Simulation summary

At the r²SCAN+rVV10 level, Tl3U2PuSe6 (space group C2/m) shows a calculated Eg of 0.08 eV. According to DFT-r2SCAN, Ba2MgAu3As4 (space group P-4m2) has a mean imaginary part of the interband dielectric function from 800 to 2500 nm of 9.5. According to r²SCAN+U, U3O8 (space group Cmmm) has an electron effective mass for density of states calculations of 27 m₀, a 300 K effective density of conduction-band states NC of 3.4e+21 cm^-3, an energy separation to the next conduction band of the same spin of 0.00 eV, a mh* of 42 m₀, a hole DOS effective mass of 16 m₀ and an effective density of states at the valence band edge at 300 K of 1.6e+21 cm^-3. According to r²SCAN + spin-orbit coupling, RbAsF6 (space group R-3m) has a spin-splitting energy ΔE (VB) of 0.00 meV, a spin-splitting parameter α of the valence band of 0.00 eV Å, a spin-splitting energy ΔE (CB) of 0.00 meV and a spin-splitting parameter α of the conduction band of 0.00 eV Å.